Ga3AsSb2(010) slab (space group Imm2, No. 44), 12.9 Å film
functional: DFT-LDA
remark: doubtful: it includes the strain energy of another functional's geometry
surface formation energy: 0.65 J m-2